initially bare β-Si3N4(10-10), then modified (2 N replaced by 3 O: 0.8 per nm²), recoil ejection of SiO from the surface, kick along the outward normal to the group SiO as a whole with ligands that it shared with its neighbours, which has 3 Si-N and 1 O-Si bonds to the surface and whose Si lies 1.21 Å below the highest atom, 1.32 nm² cell at 0 K, one trajectory after a recoil of 14.74 eV; r2SCAN molecular dynamics; outward z-displacement of SiO at time 6.9 fs 0.53 angstrom; outward z-displacement of SiO at time 15.03 fs 1.05 angstrom; outward z-displacement of SiO at time 25.76 fs 1.54 angstrom; outward z-displacement of SiO at time 41.68 fs 2.05 angstrom; outward z-displacement of SiO at time 62.26 fs 2.54 angstrom; outward z-displacement of SiO at time 84.2 fs 3.03 angstrom